DFT results

- Co5Cu2 (R-3m), (11-20) surface, 3.7 Å film: DFT-r2SCAN work function Φ 4.33 eV
- Y3Sc2, (001)-oriented film, film thickness ca. 8 Å, Miller–Bravais indices {11-21} in the underlying hexagonal lattice: DFT-r2SCAN work function Φ 3.18 eV
- Ca4In2O (I41/amd), (110) surface, 8.6 Å film: DFT-PBEsol work function Φ 2.89 eV
- Sc4RhAu2Ag (R-3m), (11-20) facet, 9.4 Å thick film: DFT-HSE06 work function Φ 3.51 eV
- Mg2LaAu4Zn (R-3m), (11-20) facet, 4.5 Å thick film: DFT-HSE06 work function Φ 3.81 eV
- Y2Rh2Zn (C2/c), (100) facet, 14.3 Å thick film: DFT-PBEsol work function Φ 3.39 eV
- VRh (Cmmm), (100) facet, 8.6 Å thick film: vdW-DF work function Φ 4.18 eV
- Sc2HfIn3 (P4/mmm), (101) facet, 6.1 Å thick film: rev-vdW-DF2 work function Φ 3.85 eV
- MnS5F (P1), sheet, 2 layers: DFT (LDA) (remark: doubtful) work function Φ 5.49 eV
- LaYAl2 (P4/mmm), (110) facet, 20.6 Å thick film: r²SCAN+rVV10 work function Φ 3.07 eV
- ZrAu2Ga (Fm-3m), (110) facet, 4.6 Å thick film: DFT-HSE06 work function Φ 4.21 eV
- Ru2CoCuAl2 (P4/mmm), (110) surface, 4.1 Å film: DFT-HSE06 (remark: doubtful) work function Φ 4.36 eV